[BEEF-vdW on rev-vdW-DF2 geometries] bare tetragonal SrTiO3(001), TiO2-ended, ordered monolayer of the carboxylic acid C7H6O2 (R-COOH → RCOO* + H*, R = phenyl, H* on a surface anion), molecular coverage 4.95 nm⁻², 3 per periodic cell (remark: this kind of calculation missed its lab check; such changes were mostly too negative): work function change upon coating (vacuum level shift, no band bending) = -1.05 eV
[PBEsol ΔSCF on HSE06 geometries] SiO2 on GaN(1-100), O atom (bonded to 3 Si at 1.79 to 1.85 Å; 4.3 Å from the defect's centre; 4.5 Å into the amorphous SiO2 from the interface) at an O vacancy (charge +2; 5.5 Å into the amorphous SiO2 from the interface) in a stack (remark: atoms' shifts narrowly missed their lab check; one small model of the interface): O 1s BE shift (reference: mean peak position inside the amorphous SiO2, defect absent) = 2.96 eV, O 1s binding energy shift due to initial-state effects, relative to the line averaged over the interior of the amorphous SiO2 before the defect is introduced = 3.64 eV, O 1s CLS, screening part (ref. mean line inside defect-free a-SiO2) = -0.68 eV
[HSE06 ΔSCF on r2SCAN geometries] amorphous In-Ga oxide (In:Ga = 3:1), In atom (neighbours O at 2.08, 2.09, 2.11, 2.19 and 2.26 Å; nearest metal In at 3.16 Å; 2.41 Å from the defect) at interstitial H (charge +1; as a hydroxyl; nearest metals In at 2.4 Å, In at 2.4 Å, In at 2.8 Å, In at 2.9 Å and In at 2.9 Å) (remark: not checked against measurements; a learned potential made the glass; without the cell's charged background, about 0.2 eV higher per unit of positive charge): XPS chemical shift ΔE_b of the In 3d level relative to its mean in the defect-free film = 0.32 eV
[r2SCAN+rVV10//rev-vdW-DF2] CH3CH(CH3)OH(ad) → CH3C(CH3)OH(ad) + H(ad) on EtCp/Ir(111) (EtCp precoverage 1.9 × 10¹⁴ cm⁻²), A = 1.61 nm² (remark: the same calculation in rev-vdW-DF2 missed its lab check on clean surfaces' barriers; it binds differently on the clean surface; the clean surface's cell may differ in width): ΔΔE_TS (covered − clean, each vs. gas phase) = 0.20 eV
[HSE06 hybrid DFT] monoclinic Ga2O3, defect pair of H in an interstitial position and Li on the Ga site, charge 0, spin 1/2, on the Ga site with 4 O at a mean 1.84 Å, about C1 symmetry, nucleus: Li with 4 O at 1.79 to 2.01 Å, part of the defect, 1.9 Å from the atom with the most spin: A(⁷Li) principal value (smallest in magnitude) = 2.63 MHz, A(⁷Li) principal value (middle in magnitude) = -5.91 MHz, ⁷Li principal hyperfine coupling constant of largest magnitude = -6.79 MHz
[r2SCAN+rVV10] Cu(100) + 11.8 F/nm² (adsorbed on the bare surface), removal of one surface atom as CuF2(g), cell area 1.01 nm² (remark: not checked against measurements; a rebuilt layer, which a real surface needn't reach; an upper bound): energy required for removal at the least strongly held site found, any ligands being taken from the surface = 3.27 eV
[TASK on r2SCAN geometries] rhombohedral (R3m) InGaZnO4 in which 6.25% of the Zn is replaced by Ta ([Ta] = 7.7×10²⁰ cm⁻³), Ga and Zn on separate crystal planes, periodically arranged neutral dopants, cell fixed to the undoped r2SCAN one, site point group m, spin-orbit interaction omitted (remark: not checked against measurements): band velocity at the Fermi surface normalized to the undoped band's (corrected for the dopant array's band folding) = 0.92, retained spectral weight (unfolded band, Fermi surface) = 84 %, proportion of the band's wavefunction weight on Ta sites at E = E_F = 6.6 %, contribution of the replaced host atom to the band at the Fermi surface before doping = 0.5 %
[HSE06 on r2SCAN geometries] amorphous In-Ga oxide (In:Ga = 1:5), Ga atom (neighbours O at 1.82, 1.86, 1.87 and 1.94 Å; nearest metal Ga at 2.99 Å; 4.05 Å from the defect) at an O vacancy holding one H (charge 0; as H on metal; the missing O was bonded to 3 Ga; nearest metals Ga at 2.1 Å, Ga at 2.3 Å, Ga at 2.5 Å, Ga at 3.2 Å and In at 3.4 Å) (remark: not checked against measurements; a learned potential made the glass; this method's Ga and In couplings were 30 to 70% too small in two measured radicals; the isotropic part lacks core polarization; this form is never the stable one in HSE06): isotropic hyperfine parameter for ⁶⁹Ga = 232 MHz, smallest-magnitude principal value of the ⁶⁹Ga hyperfine tensor = 214 MHz, intermediate-magnitude ⁶⁹Ga A-tensor principal component = 217 MHz, largest-magnitude ⁶⁹Ga A-tensor principal component = 266 MHz
[HSE06 hybrid DFT] monoclinic HfO2, defect pair of Sn on the Hf site and Si on the Hf site, charge +1, spin 1/2, about C1 symmetry, nucleus: O with 4 Hf at 2.14 to 2.31 Å, 2.48 Å from the atom with the most spin: ¹⁷O HFC principal value A_ii (lowest in magnitude) = -7.61 MHz, principal component of A(¹⁷O) with the second-largest magnitude = -7.77 MHz, largest-magnitude principal value of the ¹⁷O hyperfine tensor = -31.0 MHz, core-polarization contribution to the ¹⁷O isotropic hyperfine coupling constant = 6.22 MHz
[TASK on r2SCAN geometries] Si3Ge (P-4m2) doped with 1.9×10²⁰ cm⁻³ phosphorus (0.521% of the Si sites), ordered alloy, q = 0 dopants in a periodic supercell, 4 Si first neighbours, undoped-host r2SCAN lattice parameters, -42m site symmetry, scalar-relativistic (remark: not checked against measurements; another form is close in energy, and other methods may prefer it): rms electron–impurity matrix element times supercell volume at momentum transfer 0.40 Å⁻¹, 0.20 eV from the band edge = 25 eV Å³
[DD-PBE0 on HSE06 geometries] α-Al2O3 in R-3c, F on O's site next to Zn on Al's site, charge -1, spin 1/2, about C1 symmetry (remark: this charge is never the stable one): spin population summed over all Al atoms = 0.27 electrons, spin population summed over all F atoms = 0.16 electrons, spin population summed over all O atoms = 0.35 electrons, spin population summed over all Zn atoms = 0.23 electrons
[binary-encounter-Bethe (BEB) theory on Hartree-Fock orbitals with an ωB97M-V threshold] gaseous GaCl3(thf), name: trichloro(tetrahydrofuran)gallium (remark: this method missed its lab check): maximum total electron ionization cross section σ_max = 22.0 Å²